Calculated properties

formula	symmetry	case	theory	remark	result
W8CoNi	P4/n	2 + 2 superlattice	PET-OMat-S (machine-learned potential)	-	bulk elastic modulus 260 GPa
TiNbFe3Pt3	Pmm2	1 + 1 superlattice	r²SCAN	doubtful	net magnetization 0.60 Bohr magnetons per atom
cubic ZnMgC	F-43m	1/1 SL	r²SCAN	-	harmonic average of the effective mass of holes over crystal directions 0.221 mₑ; GH 82.09 GPa; Hill-averaged Young's modulus 200.9 GPa; highest zone-center phonon frequency of the computed cell 431.3 1/cm; Poisson's ratio νH in the Hill approximation 0.224; longitudinal wave speed cL in a polycrystal 7.026 km s⁻¹
orthorhombic AuPd₃Ni₂	Cmmm	-	GAM	-	net magnetization 0.38 Bohr magnetons per atom